Computed values

Formula  Space group  Case  Method  Remark  Result
nickel monosilicide  -  (001)-cut slab, about 8 Å thick  vdW-DF-cx  -  DOS near E_F (about ±0.2 eV) 0.455 states/eV per atom
Li3NdBi2  P-3m1  -  r²SCAN  -  formation enthalpy -0.85 eV per atom
gamma-titanium monoaluminide  P4/mmm  point defect Ga_Al, 1 in 16  PBEsol  -  DOS near E_F (about ±0.4 eV) 0.885 states/eV per atom
TiCu3Zn4  P4/mmm  point defect Au_Cu (site 2 of 3), 1 in 12  HSE06  -  DOS near E_F (about ±0.4 eV) 0.383 states/eV per atom
(11-20) Mo2CSi surface  P-6m2  5.9 Å film  MS-B86bl  -  DOS near E_F (about ±0.2 eV) 0.487 states/eV per atom
FeCo4Al3  P4/mmm  neutral point defect Fe_Al (site 1 of 2), 32-atom cell  PBEsol  -  DOS near E_F (about ±0.4 eV) 0.493 states/eV per atom; spin polarization near the Fermi level 2.29 %; net spin magnetic moment per cell 25.61 Bohr magnetons; largest atomic spin magnetic moment 2.807 Bohr magnetons
VW3Cr4  P4/mmm  point defect Ti_V, 1 in 4  PBEsol  -  substitution energy 0.04 eV
(11-20) HgSnSe surface  P3m1  4.1 Å film  PBEsol  -  surface energy per unit area 0.31 J/m2
(110) PtZnIn surface  F-43m  6.5 Å film  r²SCAN  -  surface energy per unit area 1.02 J/m2
(100) Y3Cu2 surface  Cmmm  8.9 Å film  r²SCAN  -  avg. NN distance r_NN 2.727 Å; geometric slab thickness excluding atomic radii 6.725 Å; shortest interatomic distance 2.508 Å
NaAgPbSe2  P2/c  -  r²SCAN  -  volume 27.5 A^3/atom
Y2BiSbO8  Cmmm  (010) surface, 10.8 Å film  HSE06  -  conduction band minimum below the vacuum level 6.08 eV
Ti6PtGe2  P-62m  neutral point defect Pt_Ti (13-fold site), 27-atom cell, from the pure elements  PBEsol  -  defect formation energy 0.27 eV
Pd5Au2Al  I4/mmm  neutral point defect V_Al, 32-atom cell  vdW-DF  -  DOS near E_F (about ±0.4 eV) 0.773 states/eV per atom
Hf2Ti2VN5  R-3m  neutral Hf-on-V antisite, 40-atom cell  HSE12  -  DOS near E_F (about ±0.4 eV) 0.272 states/eV per atom
HfCrFeAl  F-43m  -  HSE06  doubtful  theoretical E_g 1.43 eV
Ba2Au4AgSi3  P-4m2  neutral point defect V_Ba, 30-atom cell, from the pure elements  r²SCAN  -  defect formation energy 3.71 eV
lutetium digermanate  C2/m  point defect S_O (site 3 of 3), 1 in 21  WC  -  theoretical widest gap in the density of states around E_F 2.972 eV; theoretical highest occupied to lowest unoccupied eigenvalue gap 2.972 eV
Pd2Al  I4/mmm  (101) surface, 14.1 Å film  HISS  doubtful  DOS near E_F (about ±0.2 eV) 0.307 states/eV per atom
LuNi4Cd  F-43m  neutral point defect V_Lu, 24-atom cell, from the pure elements  LDA  doubtful: it includes the strain energy of another functional's geometry  defect formation energy 4.63 eV
pyrochlore lutetium stannate  -  -  r2SCAN+rVV10  -  theoretical widest gap in the density of states around E_F 3.470 eV; theoretical highest occupied to lowest unoccupied eigenvalue gap 3.470 eV
K2TlGaF6  R-3  H substituting for F, 1 in 18  HSE06  -  substitution energy 4.39 eV
Ga2Al2P3As  Cmm2  -  PET-OMat-S+D3(BJ) (machine-learned potential)  -  incompressibility 80 GPa
TaNb2MoCo12  I4mm  neutral point defect V_Co (site 2 of 4), 32-atom cell, from the pure elements  r²SCAN  -  defect formation energy 1.84 eV
(10-10) 4H-carborundum surface  P63mc  10.7 Å film, hydrogen-capped  PBEsol  -  IP 4.97 eV
NbWV2S8  P3m1  neutral point defect O_i, 36-atom cell  PBEsol+DMFT  -  max. long-lived d moment (PM state) 0.853 Bohr magnetons; largest instantaneous d-shell magnetic moment 1.897 Bohr magnetons
TaPdTe2  P21/c  -  vdW-DF3-opt2  -  DOS near E_F (about ±0.4 eV) 0.430 states/eV per atom
Y4RuPt3  P4/mmm  neutral point defect V_Pt (site 2 of 2), 32-atom cell  vdW-DF2  -  DOS near E_F (about ±0.4 eV) 0.514 states/eV per atom
(110) Fe4ZnGa surface  C2/m  10.5 Å film  BEEF-vdW  doubtful: it includes the strain energy of another functional's geometry  surface energy per unit area 2.33 J/m2
thorium disilicide  P6/mmm  neutral point defect Si_i, 24-atom cell, Si-rich  HSE06  doubtful: it includes the strain energy of another functional's geometry  defect formation energy 3.92 eV
Ti2MoC2Si  P63mc  -  MS-PBEl  -  DOS near E_F (about ±0.4 eV) 0.343 states/eV per atom
(110) Al2NP surface  Pmc21  15.1 Å film  HISS  -  theoretical direct band gap 2.680 eV